Simulation summary

According to DFT (r2SCAN), triclinic Ti₁₅Cu₈SiO₄₀ in P1, #1 has a ΔHf of -2.6 eV atom⁻¹.

According to DFT (r2SCAN), δ′-Al₃Li has a ΔHf of -0.1 eV atom⁻¹.

According to HSEsol, monoclinic VHfO₄ in P2/c, #13 has a ΔHf of -3.2 eV atom⁻¹.

According to DFT (r2SCAN), BaLaGaO4 in P212121 has a ΔHf of -3.0 eV atom⁻¹.

According to DFT (r2SCAN), hexagonal PtLuP in P6̄m2, #187 has a ΔHf of -1.4 eV atom⁻¹.

At the DFT (r2SCAN) level, monoclinic Cu₂Sr₄O₇ in C2/m, #12 shows a ΔHf of -2.2 eV atom⁻¹.

At the DFT (r2SCAN) level, CaRh in Pm-3m shows a ΔHf of -0.3 eV atom⁻¹.

According to DFT (r2SCAN), rhombohedral Nb₆InTe₈ in R3̄, #148 has a ΔHf of -0.4 eV atom⁻¹.